* Zn<sub>2</sub>SeTe (No. 115), [001] axis strained uniaxially by +1%: HSE03 calculated band gap 1.7 eV; vs expt.: unstrained ZnSe0.5Te0.5 (alloy, F-43m): band gap = 2.3 eV
* Ga<sub>2</sub>S<sub>2</sub>Se (No. 9): DFT (LDA) calculated band gap 1.5 eV